Calculated properties

a-InGaZnO4 obtained at a quenching rate of 3 K ps⁻¹, O atom (neighbours Zn at 1.90 Å (which has 5 O), Zn at 2.00 Å (4 O), In at 2.13 Å (5 O); 2.42 Å from the defect) at an O vacancy holding one H (charge -1; as H on metal; the missing O was bonded to 2 Ga and 1 Zn; nearest metals Zn at 1.4 Å, Ga at 1.4 Å, Ga at 2.0 Å, Zn at 3.4 Å and Zn at 3.7 Å) / r2SCAN (remark: not checked against measurements; a learned potential made the glass; it may ionize in a larger cell; metals trap two of the electrons, and in HSE06 such forms are almost never as stable as charge +1; without the cell's charged background, about 0.2 eV higher per unit of positive charge; with the core hole its sign may differ) / ΔEB(O 1s, initial state) with respect to the pristine-film O average -0.90 eV / initial-state O 1s core-level binding energy shift relative to the same atom in the defect-free structure -0.55 eV